Computed values

Q: What does HSE06 give for a Sn dopant on a Si site (9-fold site) in ScRh₃Si₇ [R3̄c, rhombohedral] (1 out of 28)?
A: The density of states within about 0.4 eV of the Fermi level is 0.136 states/eV per atom.

Q: What does PBEsol give for ZrNi2 [Fd-3m]?
A: The density of states within about 0.4 eV of the Fermi level is 1.056 states/eV per atom.

Task: estimate the HISS result for Mg₅GaSn [P4/mmm, tetragonal] (remark: doubtful).
Answer: density of states within about 0.4 eV of the Fermi level 0.216 states/eV per atom

Q: What does HSE06 give for a neutral Pt vacancy (4-fold site) in Ca2Pt3NiGe4 [P-4m2] (30-atom cell)?
A: The density of states within about 0.4 eV of the Fermi level is 0.380 states/eV per atom.